Computed values

r2SCAN predicts that Au6PdBa2Si in R-3m has a number of 5p electrons per barium atom in filled states of 6.0, a DOS-weighted average of E − E_F over occupied Ba 5p states of -14.32 eV, a number of 4d electrons per palladium atom in filled states of 9.5, a DOS-weighted average of E − E_F over occupied Pd 4d states of -2.75 eV, a number of 5d electrons per gold atom in filled states of 9.7 and a DOS-weighted average of E − E_F over occupied Au 5d states of -4.77 eV. r²SCAN+U+rVV10 predicts that C2H9N2O5PTi in P21/c has a number of 2p electrons per carbon atom in filled states of 2.9, a VBM-referenced center of mass of the occupied C 2p partial DOS of -4.94 eV, a number of 3p electrons per phosphorus atom in filled states of 1.0, a VBM-referenced center of mass of the occupied P 3p partial DOS of -4.95 eV, a number of 2p electrons per oxygen atom in filled states of 5.0 and a VBM-referenced center of mass of the occupied O 2p partial DOS of -2.36 eV. r2SCAN predicts that Cr2MnFe in F-43m has a number of 3d electrons per chromium atom in filled states of 5.1, a DOS-weighted average of E − E_F over occupied Cr 3d states of -2.56 eV, a number of 3d electrons per manganese atom in filled states of 5.6, a DOS-weighted average of E − E_F over occupied Mn 3d states of -3.09 eV, a number of 3d electrons per iron atom in filled states of 6.9 and a DOS-weighted average of E − E_F over occupied Fe 3d states of -2.17 eV. r²SCAN+rVV10 gives AgSb5 in Cmmm a number of 4d electrons per silver atom in filled states of 9.8, a DOS-weighted average of E − E_F over occupied Ag 4d states of -4.62 eV, a number of 5s electrons per antimony atom in filled states of 1.8, a DOS-weighted average of E − E_F over occupied Sb 5s states of -9.21 eV, a number of 5p electrons per antimony atom in filled states of 3.3 and a DOS-weighted average of E − E_F over occupied Sb 5p states of -3.22 eV. r2SCAN gives MgLa3 in P4/mmm a number of 5d electrons per lanthanum atom in filled states of 2.5, a DOS-weighted average of E − E_F over occupied La 5d states of -0.86 eV, a number of 4f electrons per lanthanum atom in filled states of 0.1 and a DOS-weighted average of E − E_F over occupied La 4f states of -0.53 eV. r2SCAN predicts that InZr2S in R3m has a number of 3p electrons per sulfur atom in filled states of 4.3 and a DOS-weighted average of E − E_F over occupied S 3p states of -6.39 eV. r²SCAN+rVV10 predicts that Pb3BrCl5 in C2/m has a number of 6s electrons per lead atom in filled states of 2.0, a VBM-referenced center of mass of the occupied Pb 6s partial DOS of -6.17 eV, a number of 6p electrons per lead atom in filled states of 1.2, a number of 4p electrons per bromine atom in filled states of 5.4, a VBM-referenced center of mass of the occupied Br 4p partial DOS of -1.54 eV and a number of 3p electrons per chlorine atom in filled states of 5.5. r²SCAN+rVV10 gives Rb3UNp3S8 in R-3m a number of 4p electrons per rubidium atom in filled states of 6.0, a VBM-referenced center of mass of the occupied Rb 4p partial DOS of -11.88 eV, a number of 6d electrons per uranium atom in filled states of 2.3, a number of 5f electrons per uranium atom in filled states of 2.9, a VBM-referenced center of mass of the occupied U 5f partial DOS of -0.98 eV and a number of 6d electrons per neptunium atom in filled states of 1.9. r2SCAN gives M-type TaYbO4 a number of 5d electrons per ytterbium atom in filled states of 1.1, a VBM-referenced center of mass of the occupied Yb 5d partial DOS of -3.46 eV, a number of 4f electrons per ytterbium atom in filled states of 13, a VBM-referenced center of mass of the occupied Yb 4f partial DOS of -1.32 eV, a number of 5d electrons per tantalum atom in filled states of 2.4 and a VBM-referenced center of mass of the occupied Ta 5d partial DOS of -3.89 eV. r2SCAN gives PbPt2Ce2 in P4/mbm a number of 5d electrons per cerium atom in filled states of 2.2, a DOS-weighted average of E − E_F over occupied Ce 5d states of -2.87 eV, a number of 4f electrons per cerium atom in filled states of 1.2, a DOS-weighted average of E − E_F over occupied Ce 4f states of -0.53 eV, a number of 5d electrons per platinum atom in filled states of 8.9 and a DOS-weighted average of E − E_F over occupied Pt 5d states of -3.41 eV. r2SCAN predicts that Zn2PdBa in R3m has a number of 5p electrons per barium atom in filled states of 6.0, a DOS-weighted average of E − E_F over occupied Ba 5p states of -14.24 eV, a number of 4d electrons per palladium atom in filled states of 9.6, a DOS-weighted average of E − E_F over occupied Pd 4d states of -3.15 eV, a number of 3d electrons per zinc atom in filled states of 10 and a DOS-weighted average of E − E_F over occupied Zn 3d states of -7.49 eV. r2SCAN predicts that Pt8Cu2Au in C2/m has a number of 5d electrons per platinum atom in filled states of 9.0, a DOS-weighted average of E − E_F over occupied Pt 5d states of -3.21 eV, a number of 3d electrons per copper atom in filled states of 9.7, a DOS-weighted average of E − E_F over occupied Cu 3d states of -2.25 eV, a number of 5d electrons per gold atom in filled states of 9.6 and a DOS-weighted average of E − E_F over occupied Au 5d states of -4.52 eV.